- amorphous 1:4:1 indium-gallium-zinc oxide, Ga atom (bonded to 5 O; 3.45 Å from the defect) at an O vacancy (charge +2; the missing O was bonded to 1 In and 2 Ga; nearest metals In at 2.2 Å, Ga at 2.7 Å, Ga at 2.8 Å, In at 3.3 Å and Ga at 3.5 Å): HSE06 on r2SCAN geometries (remark: such values missed their lab check; a learned potential made the glass) quadrupole coupling C_Q of ⁷¹Ga 16.2 MHz